Zr5NbC5 (C2/m), +0.75% uniaxial strain along [001] by DFT (r2SCAN) -> atomic volume 13.9 Å³ per atom